Calculated properties

LDA run on PtHgIn (No. 156), -2.4% biaxial strain in the (0001) plane finished: density of states within about 0.2 eV of the Fermi level = 0.405 states/eV per atom
HSE06@PBE run on Zn2PI, 2D sheet (remark: doubtful) finished: ionization energy = 4.97 eV
PBE run on TaNbO5 (No. 8) (remark: doubtful: it relaxed to a cell whose proportions differ from the given one's by over 8%) finished: electron effective mass = 0.77 electron masses
PBEsol run on MgZnGe2O6 (R3), on the lattice of MgZnSn2O6 finished: shear modulus (Hill average) = 30.93 GPa, Young's modulus (Hill average) = 66.53 GPa, elastic constant C11 = 191.0 GPa, elastic constant C12 = 67.93 GPa, elastic constant C13 = -21.59 GPa
LDA run on bromine trifluoride (BrF3) (No. 36), +1% uniaxial strain along [001] finished: computed band gap = 2.07 eV
PBEsol run on ordered Sc0.5Al0.5N (No. 33) finished: computed band gap = 2.50 eV
PBE+D3(BJ) run on Ti2Se3Te (P-3m1) finished: density of states within about 0.4 eV of the Fermi level = 0.406 states/eV per atom
PBEsol run on Al3P2As (No. 9) finished: hole mass (harmonic mean over directions) = 0.311 m_e, shear modulus (Hill average) = 43.58 GPa, Young's modulus (Hill average) = 111.0 GPa, highest zone-centre vibration of the computed cell = 429.9 cm⁻¹, energy relative to the Imm2 order = -0.376 meV/atom